Calculated properties

crystal; space group; system; method; computed band gap [eV]
YScAs (101) surface; P4/nmm; film 10.8 angstroms in thickness; r²SCAN+SOC; 0.00
NbCo₃; Fmmm; -; PBEsol+DMFT; 0.00
Zr₄RhGe; I422; -; HISS+SOC; 0.00
Hf₂ZrNi₃PdAs₄; Cm; -; B1WC; 0.88